Calculations on MnGe₂Se₄ in C2/m with r2SCAN+rVV10 yield a calculated E_gap of 0.56 eV.
With HSE06, we obtain for MgSb₂Te₄ in R-3m a calculated E_gap of 0.77 eV.
With r2SCAN+rVV10, we obtain for Zn₂GaBi₅ in Cm a calculated E_gap of 0.00 eV.
Calculations on Ca7CrV8O16 in P1 with HSE06 yield a calculated E_gap of 2.81 eV.
With G0W0 with spin-orbit coupling, we obtain for ordered PbZr₀.₆₂₅Ti₀.₃₇₅O₃ in Pm a calculated E_gap of 3.77 eV.
Calculations on WAl₆Ge in Pm-3 with r2SCAN yield a calculated E_gap of 0.00 eV.
Calculations on Cu₉Al₂₇As₁₈Se₁₇S in Pmm2 with r2SCANh yield a calculated E_gap of 2.01 eV.
Calculations on GaAl₂Sb₃ in Cc with r2SCAN+rVV10 yield a calculated E_gap of 1.25 eV.
Calculations on Hf3SnC in Cmcm with r2SCAN+rVV10 yield a calculated E_gap of 0.00 eV.
With r2SCAN, we obtain for K₂NiP₂ in Cmcm a calculated E_gap of 0.71 eV.
With r2SCAN, we obtain for Ba₂₄Pt₃Ti₂₀O₆₉(CO₃) in P3m1 a calculated E_gap of 2.38 eV.
With DD-r2SCANH with spin-orbit coupling, we obtain for brownmillerite Sr2In2O5 in Ima2 a calculated E_gap of 3.38 eV.